Computed values

When a Zn atom (neighbours O at 1.92, 1.96 and 2.02 Å; nearest metal Zn at 2.76 Å; 4.76 Å from the defect) with the most spin in its sphere at an O vacancy holding one H (charge 0; as H on metal; the missing O was bonded to 4 Zn; nearest metals Zn at 1.8 Å, Zn at 1.9 Å, Zn at 2.1 Å, Zn at 2.4 Å and Zn at 3.6 Å) in non-crystalline Ga-Zn oxide of metal composition Ga:Zn = 1:5 is calculated with LAK on r2SCAN geometries (remark: not checked against measurements; a learned potential made the glass; the isotropic part lacks core polarization; this form is never the stable one in HSE06), the ⁶⁷Zn isotropic hf coupling is 417 MHz, the ⁶⁷Zn hyperfine coupling Axx (smallest-magnitude principal value) is 404 MHz, the intermediate-magnitude principal component of the zinc-67 hyperfine interaction is 405 MHz and the largest-magnitude ⁶⁷Zn A-tensor principal component is 441 MHz.